Calculated properties

intermetallic SrAg3Ga9 (space group #2), neutral gallium vacancy (VGa) (site 5 of 5), 26-atom cell / r2SCAN / average displacement of first-nearest-neighbor atoms away from the defect site -0.077 angstrom / greatest distance moved by any host atom 0.350 angstrom
CrMo5Ge2 (space group P-4m2) / OFR2 / density of states N(E) averaged over approximately EF ± 0.4 eV 0.575 states/eV per atom
cadmium mercury zinc sulfide (Cd2Hg2ZnS5) (space group #8) / HSE06 / V/N 24.4 Å^3/atom
Rb2TiCl4Br2 (space group I4/mmm), S substituting for Cl, 1 in 16 / r2SCAN / net spin magnetisation per cell 1 Bohr magnetons / maximum spin magnetic moment on a single atom 0.553 Bohr magnetons
Zn5SSe3Te (space group R3m), Cl substituting for S, 1 in 4 / r2SCAN / calculated widest band gap in the vicinity of the Fermi level 0.847 eV / calculated E_gap (HOMO-LUMO) 0.000 eV
intermetallic Mn3Co (space group #139) / LDA / density of states N(E) averaged over approximately EF ± 0.4 eV 1.472 states/eV per atom / maximum spin magnetic moment on a single atom 0.000 Bohr magnetons
KInGe2O6 (space group C2/c), (001) surface, 5.4 Å film / HSE06 / valence band maximum below the vacuum level 6.81 eV
Mg2GaAl2 (space group P2/m), (001) surface, 20.7 Å film / HSE06 (remark: doubtful: it includes the strain energy of another functional's geometry) / surface energy σ 0.91 J/m2
cadmium mercury sulfide (CdHg2S3) (space group #9), (010) surface plane, 12.4 Å film / PBEsol / E_vac − E_CBM 4.93 eV
mercury magnesium cadmium telluride (HgMg2CdTe4) (space group #8) / PET-OMat-S (machine-learned potential) / excess enthalpy over a mechanical mixture of R3m HgCd3Te4 and R3m HgMg3Te4 0.539 meV per atom
PdPS (space group #198), neutral palladium antisite on the sulfur site (PdS), 24-atom cell, from the pure elements / PBEsol / E_form 1.51 eV
Ag3SbF12 (space group P-1), neutral F vacancy (site 2 of 6), 32-atom cell / LDA (remark: doubtful) / net spin magnetisation per cell 0.287 Bohr magnetons / maximum spin magnetic moment on a single atom 0.064 Bohr magnetons
manganese osmium silicide (Mn4OsSi) (space group #10) / PBEsol (remark: doubtful: it relaxed to a cell whose proportions differ from the given one's by over 8%) / V/N 11.5 Å^3/atom
α-GeS, isolated sheet, 2 layers / r²SCAN+rVV10 / cleavage energy Ecl 0.49 J/m2
strontium copper oxide (SrCu2O2) (space group #141), strontium-site rubidium (RbSr), 1 in 6 / PBEsol / net spin magnetisation per cell 1 Bohr magnetons / maximum spin magnetic moment on a single atom 0.102 Bohr magnetons
scandium niobium silicide (ScNbSi) (space group #139), (100) surface plane, 7.7 Å film / HISS / WF 3.58 eV